* α-alumina, H_i–Mg_Al center, charge +1, spin 1/2, about C1 symmetry: r²SCAN on HSE06 geometries (remark: this charge is never the stable one) net spin on all the Al atoms -0.02 electrons, net spin on all the H atoms 0.00 electrons, net spin on all the Mg atoms 0.00 electrons, net spin on all the O atoms 1.02 electrons
* w-aluminum nitride, V_N–V_Al center, charge +1, spin 1/2, about C1 symmetry: PBEsol on HSE06 geometries net spin on all the Al atoms 0.03 electrons, net spin on all the N atoms 0.97 electrons